First-principles data

With DFT-r2SCAN, we obtain for monoclinic K3SrAm2O6 in C2/m a net magnetic moment of 0.92 μB per atom. With DFT-r2SCAN, we obtain for tetragonal La2Pt4AgAs3 in P-4m2 an electrons per atom (filled shells, La 5d) of 2.1, a band centre from the Fermi level (filled shells, La 5d) of -2.96 eV, an electrons per atom (filled shells, La 4f) of 0.2, a band centre from the Fermi level (filled shells, La 4f) of -2.13 eV, an electrons per atom (filled shells, Pt 5d) of 8.9 and a band centre from the Fermi level (filled shells, Pt 5d) of -3.56 eV. With DFT-r2SCAN, we obtain for orthorhombic BaBeTh2N4 in Cmcm an electrons per atom (filled shells, Ba 5p) of 5.9, a band centre from the valence band top (filled shells, Ba 5p) of -12.19 eV, an electrons per atom (filled shells, Th 6d) of 1.8, a band centre from the valence band top (filled shells, Th 6d) of -2.33 eV, an electrons per atom (filled shells, Th 5f) of 0.7 and a band centre from the valence band top (filled shells, Th 5f) of -1.30 eV. With DFT-r2SCAN, we obtain for orthorhombic YMg2Ru in Cmcm a bulk modulus of 69 GPa. Calculations on monoclinic CuZnGe2O6 in C2/c with r²SCAN shifted to the HSE06 gap yield a refractive index at long wavelengths of 1.83, an electronic permittivity of 3.35, a refractive index at 589 nm of 1.86, a birefringence at long wavelengths of 0.061, a birefringence at 589 nm of 0.066 and a Abbe number of 39. With DFT-r2SCAN, we obtain for tetragonal CeAgAs2 in P4/nmm a plasma frequency of 2.64 eV, a rms Fermi velocity of 2.21 ×10⁵ m/s, a resistivity times mean free path of 28.2 ×10⁻¹⁶ Ω m², a lowest plasma frequency of 0.49 eV, a highest plasma frequency of 3.21 eV and a resistivity times mean free path along best axis of 19.5 ×10⁻¹⁶ Ω m². With DFT-r2SCAN, we obtain for hexagonal SrPd2Al3 in P6/mmm a colour CIELAB (L*) of 82, a colour CIELAB (a*) of 0.00, a colour CIELAB (b*) of 10 and a colour CIELAB (C*) of 10. Calculations on CaSc2Pd4Ge4 in Immm with DFT-r2SCAN yield a wavelength (dip in reflectance) of 660 nm and a reflectance (dip in reflectance) of 45 %. With r²SCAN+U+rVV10, we obtain for orthorhombic NH4V(HPO3)2 in Cmc2_1 an elastic constant (C44) of 15.9 GPa, an elastic constant (C55) of 15.4 GPa and an elastic constant (C66) of 53.4 GPa. Calculations on Fe2NiAl4 in I4/mmm with DFT-r2SCAN yield a bulk modulus of 124 GPa. Calculations on monoclinic BaCu3Ge2 in C2/m with DFT-r2SCAN yield a resistivity times mean free path along worst axis of 46.9 ×10⁻¹⁶ Ω m². With r²SCAN+rVV10, we obtain for Ag2ReCl7 in C2/c a states at the Fermi level of 0.30 per eV per atom. Calculations on monoclinic Cs2PuBr4F2 in C2/m with DFT-HSE06 yield a computed band gap of 2.34 eV. With DFT-r2SCAN, we obtain for trigonal Sc7Zr2 in P-31m a width of hyperbolic range of 0.00 eV and a mean interband ε2 from 800 to 2500 nm of 41. Calculations on tetragonal MnPt5Bi in P4/mmm with DFT-r2SCAN yield a bulk modulus of 172 GPa. Calculations on the 119Sn Mössbauer spectrum of monoclinic LiTl2SnBr6 in P2_1/c with r²SCAN+rVV10 yield an isomer shift against CaSnO3 or SnO2 (Sn) of 2.84 mm/s, a quadrupole splitting (Sn) of 0.09 mm/s, a field gradient Vzz (Sn) of -0.95 ×10²¹ V/m² and a field gradient's asymmetry (Sn) of 0.75. With DFT-r2SCAN, we obtain for Ba2GdTaO6 in C2/m a site moments (Gd) of 6.84 μB. Calculations on C16H14IN3O2 in P1 with r²SCAN+rVV10 yield a hole mass (along a) of 3.0 m_e and a hole mass (along b) of 36 m_e. With DFT-HSE06, we obtain for orthorhombic Bi2PaMoO8 in Cmmm a computed least direct gap of 1.98 eV. Calculations on tetragonal ZrFeCoP2 in I-4m2 with DFT-r2SCAN yield an electrons per atom (filled shells, P 3p) of 3.6 and a band centre from the Fermi level (filled shells, P 3p) of -5.66 eV. With DFT-r2SCAN, we obtain for orthorhombic YZr3 in Pmmn (remark: metallic, and in good metals electrons carry most of the heat) a bulk over shear modulus of 1.89, a longitudinal sound speed of 4.70 km/s, a transverse sound speed of 2.62 km/s, a mean sound speed of 2.91 km/s, a Debye temperature of 295 K and a minimum lattice thermal conductivity of 0.64 W/(m K). With DFT-r2SCAN, we obtain for orthorhombic Ta3InC in Cmcm a states at the Fermi level of 0.40 per eV per atom. With DFT-r2SCAN, we obtain for orthorhombic YRhZn in Cmcm a plasma frequency of 4.14 eV, a rms Fermi velocity of 4.95 ×10⁵ m/s, a resistivity times mean free path of 15.3 ×10⁻¹⁶ Ω m², a lowest plasma frequency of 3.31 eV, a highest plasma frequency of 4.61 eV and a resistivity times mean free path along best axis of 12.8 ×10⁻¹⁶ Ω m². Calculations on orthorhombic Pd4Cu4Au3 in Immm with DFT-r2SCAN yield a states at the Fermi level per eV per atom of its element (Pd 4d) of 0.26, a states at the Fermi level per eV per atom of its element (Cu 3d) of 0.11 and a states at the Fermi level per eV per atom of its element (Au 5d) of 0.090.